- PtAsSe4 (space group C2/m): r2SCAN+rVV10 centroid of the occupied Se 4p PDOS (EF = 0) -3.44 eV
- BaZn2GaP (space group I4mm): r2SCAN meta-GGA average Ba Bader charge 1.25 e, average Zn Bader charge 0.10 e, average Ga Bader charge -0.25 e, average P Bader charge -1.21 e
- Hf4NbGa3 (space group I4/mcm): r2SCAN meta-GGA orbital-resolved DOS at EF for Hf 5d (eV⁻¹ per Hf atom) 0.92, orbital-resolved DOS at EF for Nb 4d (eV⁻¹ per Nb atom) 0.79, orbital-resolved DOS at EF for Ga 4s (eV⁻¹ per Ga atom) 0.020, orbital-resolved DOS at EF for Ga 4p (eV⁻¹ per Ga atom) 0.22
- SrLaAl (space group P63/mmc): r2SCAN meta-GGA average Sr Bader charge 1.12 e, average La Bader charge 0.92 e, average Al Bader charge -2.04 e
- NaCl-type thallium monoiodide: r2SCAN+rVV10 stiffness coefficient c11 48.6 GPa, stiffness coefficient c12 3.4 GPa, stiffness coefficient c44 2.1 GPa
- MnFeP2 (space group Pmn21): r2SCAN meta-GGA stiffness coefficient c11 158 GPa, stiffness coefficient c12 20.0 GPa, stiffness coefficient c13 51.4 GPa, stiffness coefficient c22 257 GPa, stiffness coefficient c23 42.7 GPa, stiffness coefficient c33 262 GPa
- AgTa2S4 (space group P3m1): r2SCAN+rVV10 intraband plasma frequency 2.55 eV, rms Fermi velocity ⟨v_F²⟩^(1/2) 3.68 ×10⁵ m/s, bulk resistivity × electron mean free path 28.2 ×10⁻¹⁶ Ω m², minimum unscreened plasma frequency 0.61 eV, highest plasma frequency ωp in any direction 3.10 eV, best-axis ρλ 19.2 ×10⁻¹⁶ Ω m²
- Rb2Ti2O5 (rubidium dititanate) (space group C2/m): r2SCAN shifted to the HSE06 gap direct absorption edge (α = 1 μm⁻¹) 5.18 eV, computed onset energy in excess of the band gap Eg 0.03 eV, direct absorption edge (α = 10 μm⁻¹) 5.47 eV, α_dir(589 nm) 0.00 per μm, η_max of an ideal 0.5 μm thick solar cell (direct transitions only) 0.0 %
- NaZnO (space group C2/m): r2SCAN meta-GGA computed E_gap 1.13 eV
- ScMg5 (space group Cmmm): r2SCAN meta-GGA interband ε2 at 3 eV 10, interband ε2 at 5 eV 1.8
- Ag3WBr2Cl6 (space group C2/m): r2SCAN+U+rVV10 abs(m_spin) on W (SOC) 1.10 Bohr magnetons, net spin magnetic moment including spin–orbit interaction 0.97 μB per formula unit
- Cs4RbK3F8 (space group R-3m): r2SCAN meta-GGA heat of formation -2.86 eV atom⁻¹
- RbSnSb (space group R3m): r2SCAN+rVV10 electron effective mass in the ab plane 0.21 m_0, electron effective mass along [001] 0.45 m_0
- LaIr2Al3 (space group Cmcm): r2SCAN meta-GGA average volume of lanthanum atoms by Bader partitioning 22.8 Å³, average volume of iridium atoms by Bader partitioning 31.1 Å³, average volume of aluminum atoms by Bader partitioning 8.6 Å³
- PbU2S5 (space group P21/c): r2SCAN meta-GGA stiffness coefficient c44 27.8 GPa, stiffness coefficient c55 33.5 GPa, stiffness coefficient c66 32.6 GPa, stiffness coefficient c15 4.9 GPa, stiffness coefficient c25 0.6 GPa, stiffness coefficient c35 -0.6 GPa
- Y2OTe2 (space group C2/m): r2SCAN+rVV10 me* 0.33 m_0